Simulation summary

With DFT-HSE06, we obtain for LiSnCl3 in R3c, #161 a theoretical energy band gap of 4.72 eV. With DFT-HSE06, we obtain for PbHg2O4 in C2/m, #12 a theoretical energy band gap of 0.93 eV.